Calculated properties

- Ca2IrSi in R3m: r2SCAN meta-GGA net moment 0.00 μB per atom
- rhombohedral Pb4Bi2Se7 in R-3m: r2SCAN+rVV10 net moment 0.00 μB per atom
- Mg26CdSe27 in Fm-3m: B3LYP net moment 0.00 μB per atom
- Heusler Co2ZrSn: r2SCAN meta-GGA net moment 0.50 μB per atom [measured: saturation moment per atom = 0.378 μB (at 4.2 or 5 K)]
- Nb2VC2 in C2/m: DFT (PBEsol) net moment 0.00 μB per atom
- orthorhombic Ba2CaPd3O6 in Fmmm: r2SCAN meta-GGA net moment 0.00 μB per atom
- orthorhombic Ba2GaN in Cmcm: r2SCAN meta-GGA net moment 0.00 μB per atom
- monoclinic CaPt2Al3 in C2/m: r2SCAN meta-GGA net moment 0.00 μB per atom
- rock-salt scandium monophosphide: r2SCAN meta-GGA net moment 0.00 μB per atom
- monoclinic PbLa24Ti11O60 in Pm: r2SCAN meta-GGA net moment 0.00 μB per atom
- monoclinic Cs2NaVO4 in P2_1/m: r2SCAN+rVV10 net moment 0.00 μB per atom
- triclinic Sr8Y3Cu8Nb4O29(BO3) in P1: r2SCAN+U net moment 0.00 μB per atom